Computed values

crystal	symmetry	case	functional	remark	result
1T-PtS2	-	Bi_S center, substitution level 1/18	BEEF-vdW	doubtful	total spin magnetic moment of the cell 0.407 μ_B; highest spin moment of any atom 0.052 μ_B
intermetallic SrCa3Pt	Pm-3m	neutral V_Sr center, 40-atom supercell	r²SCAN	-	average nearest-neighbor outward relaxation at the defect site -0.051 angstrom; maximum host-atom displacement 0.051 angstrom